Simulation summary

single Rh adatom at a close-packed step of Ir(100) by GGA-PBEsol (remark: the same calculation in r2SCAN+rVV10 missed its lab check on barriers) → hop barrier on the terrace at the top of the step 1.041 eV, hopping activation energy along the base of the step 0.945 eV, interlayer hopping barrier Ea, upper step edge → lower terrace 1.451 eV, Schwoebel barrier for hopping over the step edge (descent saddle less terrace saddle) 0.364 eV, energy barrier for an adatom at the upper step edge to descend by exchange with a step-edge atom 1.599 eV, step-edge (Ehrlich–Schwoebel) barrier for interlayer exchange, descent saddle minus terrace saddle 0.513 eV
diamond cubic Si in Fd-3m, Ti on Si's site, neutral, 1e20 defects/cm³ by HSE06 (partly with r²SCAN force constants) + T-matrix and Boltzmann transport (remark: the same calculation in r2SCAN missed its lab check; from a small supercell, whose images affect the defect strongly) → drop in κ_lat at T = 300 K 55 %, defect contribution to the thermal resistivity at 300 K 7.1 m K/kW
reactant complex of the gas-phase ligand exchange Ru(C2H5)Cp(CO)2 + AlCl3 → RuCpCl(CO)2 + Al(C2H5)Cl2, multiplicity = 1 by ωB97X-D3(BJ) → Al–C distance (bond formed in the reaction) 4.81 Å, Al–C Mayer BO (bond made in the reaction) 0.00
rutile-type TiO2 with 1 V on the Ti sublattice and 1 N on the O sublattice per 8-formula-unit cell, space group Cm, lowest-energy configuration sampled, fully relaxed at zero pressure, a ≤ b in the parent rutile frame by r²SCAN+rVV10 (remark: not checked against measurements; the cell is polar, so this may be a frozen ferroelectric's response; undoped rutile TiO2 comes out much too soft; includes local shifts around the defects) → point-charge polarization with formal ionic charges 17.8 μC cm⁻²
the gas-phase dissociative electron attachment e⁻ + Ru(OH) → Ru⁻ + OH by r²SCAN-D4//ωB97X-D3(BJ) (remark: not checked against measurements; an atom's spin-orbit lowering may be too small) → 0 K thermochemical limit for the reaction 2.51 eV
dicobalt hexacarbonyl tert-butylacetylene adsorbed on hydroxylated monoclinic ZrO2(-111), with 4.5 bridging OH per nm², 0.75 intact molecules per nm² by r²SCAN+rVV10 (remark: at best metastable, as a reacted form is lower in r2SCAN+rVV10) → total Bader charge summed over the adsorbate atoms, net of nuclear charge -0.04 e, vacuum level shift upon adsorption -0.14 eV
the reaction Al(CH3)3* → Al(CH3)2* + CH3* on Al/Ir-terminated IrAl(110) by harmonic transition-state theory on RPBE//rev-vdW-DF2 (remark: the path may not begin at the reactant's pose; no saddle was found on the path) → log10(k_rev/s⁻¹) at 300 °C, per site at unit coverages 10.8, common logarithm of the reaction probability per molecule striking the surface from the gas at 300 °C 0.0
LiRhAl2 in No. 225 by GGA-PBEsol (remark: not checked against measurements) → Drude plasma frequency squared, (ħω_p,D)² 51.7 eV²
dissociation of BOC(CH3)(CHC(CH3)(O))* into acac* and B* on Co(0001), acac: acetylacetonate by harmonic transition-state theory on RPBE//rev-vdW-DF2 (remark: only an estimate, as no saddle converged) → base-10 logarithm of the forward reaction rate constant in s⁻¹ at 200 °C -8.6, base-10 logarithm of the forward reaction rate constant in s⁻¹ at 300 °C -4.9, base-10 logarithm of the forward reaction rate constant in s⁻¹ at 400 °C -2.2, log10(k_rev/s⁻¹) at 300 °C, per site at unit coverages 3.2
the gas-phase dissociative ionization e⁻ + CH3OO → O2⁺ + CH3 + 2 e⁻, parent molecule: methylperoxyl radical by ωB97M-V//ωB97X-D3(BJ) (remark: not checked against measurements) → 0 K thermochemical limit for the reaction 13.59 eV
V_O near the Al2O3/4H-SiC(0001) interface, 5.3 Å into amorphous Al2O3 from interface 2 (C face, (000-1), of 4H-SiC), site bonded to 3 Al by HSE (remark: one site in one model) → net spin moment of the cell at charge 0 0.00 Bohr magnetons, closest Al–Al distance across the vacancy at charge 0 2.48 Å
amorphous In-Ga-Zn-O (In:Ga:Zn = 3:2:1), Ga atom (bonded to 5 O at 1.85 to 1.98 Å), melt-quench model no. 1, without defects by LAK on r²SCAN geometries (remark: such values missed their lab check; a learned potential made the glass) → C_Q(⁷¹Ga) -10.3 MHz